Calculated properties

r2SCAN+rVV10 run on initially bare α-Al2O3(1-102), after replacing 4.1 O per nm² by 2 Br each, 1.22 nm² cell (remark: a rebuilt layer, which a real surface needn't reach; from a provisional projection) finished: mean Br-Al ICOHP (added Br bonded to 2 Al) = -4.09 eV, mean Br-Al bond order ICOBI (added Br bonded to 2 Al) = 0.52